Calculated properties

Task: estimate the r2SCAN+rVV10 result for strontium hydride iodide (space group P4/nmm, No. 129).
Answer: ΔEf -1.39 eV/atom

Q: What does r2SCAN with spin–orbit coupling give for orthorhombic ruthenium ditelluride (remark: The undoped crystal's own electrons and holes change the coefficient by 10 μV/K or more up to 10¹⁸ per cm³ at 600 K and up to 10¹⁹ at 900 K, and the second set's often at heavier doping and lower temperature too. Those values hang on the gap, and on giving electrons and holes the same relaxation time. r2SCAN usually makes a gap too narrow. HSE06 gives these bands a gap of 0.97 eV)?
A: The intrinsic Seebeck coefficient along the a axis at 300 K is 478 μV K⁻¹, the intrinsic Seebeck coefficient along the a axis at 600 K is 234 μV K⁻¹, the intrinsic Seebeck coefficient along the a axis at 900 K is 109 μV K⁻¹, the b-axis Seebeck coefficient αb (undoped, T = 300 K) is -16 μV K⁻¹, the b-axis Seebeck coefficient αb (undoped, T = 600 K) is -69 μV K⁻¹ and the b-axis Seebeck coefficient αb (undoped, T = 900 K) is -91 μV K⁻¹.

Q: What does DFT-r2SCAN give for Ca2Ta2O7 (space group C2/m) (at 600 K)?
A: The lattice thermal conductivity along the a axis within a single 100 nm grain is 2.6 W/m-K, the κL along b in a single 100 nm grain is 1.8 W/m-K and the intragrain lattice thermal conductivity along c for a grain size of 100 nm is 2.0 W/m-K.

Task: estimate the r2SCAN+U result for GaVO2 (space group C2/m, No. 12).
Answer: dNN(V–O) 1.99 Å and dNN(Ga–O) 2.04 Å

Q: What does DFT-PBEsol give for Co8Ir (space group I4/mmm, No. 139)?
A: The a-axis resistivity at 300 K is 8.4 μΩ·cm and the ρ (I ∥ c) at 300 K is 8.2 μΩ·cm.

Q: What does r2SCAN with spin–orbit coupling give for iridium sesquiselenide (space group R-3c, No. 167) (remark: The undoped crystal's own electrons and holes change the coefficient by 10 μV/K or more up to 10¹⁸ per cm³ at 600 K and up to 10¹⁹ at 900 K, and the second set's often at heavier doping and lower temperature too. Those values hang on the gap, and on giving electrons and holes the same relaxation time. r2SCAN usually makes a gap too narrow. HSE06 gives these bands a gap of 1.07 eV)?
A: The ni(300 K) is 8e+14 cm⁻³, the ni(600 K) is 6.4e+17 cm⁻³ and the ni(900 K) is 9.7e+18 cm⁻³.

Q: What does r2SCAN with spin–orbit coupling give for electron transport in RbGeIO6 (space group P312, No. 149)?
A: The Seebeck coefficient (1e+18 cm⁻³ doping, 300 K) is -443 μV K⁻¹, the Seebeck coefficient (1e+19 cm⁻³ doping, 300 K) is -250 μV K⁻¹, the Seebeck coefficient (1e+20 cm⁻³ doping, 300 K) is -92 μV K⁻¹ and the Seebeck coefficient (1e+21 cm⁻³ doping, 300 K) is -25 μV K⁻¹.

Task: estimate the DFT-r2SCAN result for K2UGeO6 (space group P42/m, No. 84).
Answer: ΔEf -2.58 eV/atom

Q: What does DFT-r2SCAN give for Ca3AsN (space group Pm-3m)?
A: The high-frequency relative permittivity is 7.86, the ionic part of the relative permittivity is 23.7, the optical refractive index is 2.80, the refractive index anisotropy (Δn) is 0.000, the below-bandgap Fresnel reflectance is 0.225 and the optical polarizability is 17.7 Å³ per formula unit.

Q: What does DFT-r2SCAN give for the Nb 3d core level of NbO (space group Pm-3m) (reference: niobium, in space group 229)?
A: The binding energy relative to the Fermi level is 204.01 eV, the core-electron binding energy shift (ΔCEBE) is 1.71 eV, the initial-state contribution to the core-level shift is 1.91 eV and the final-state contribution to the core-level shift is -0.19 eV.

Task: estimate the DFT-r2SCAN result for PdSnS (space group Pca21, No. 29).
Answer: maximum TSM electromechanical coupling k² 0.6 %, highest e31,f under substrate clamping 0.56 C m⁻² and energy-harvesting figure of merit FOM_max 0.96 GPa

Task: estimate the DFT-r2SCAN result for CaTaSbO6 (space group P-31c, No. 163).
Answer: Ca-projected mean phonon frequency 193 cm⁻¹, Ta-projected mean phonon frequency 167 cm⁻¹, Sb-projected mean phonon frequency 236 cm⁻¹ and O-projected mean phonon frequency 461 cm⁻¹